Calculated properties

DFT (PBEsol) gives L12 NiPt₃ a B_0 of 271 GPa.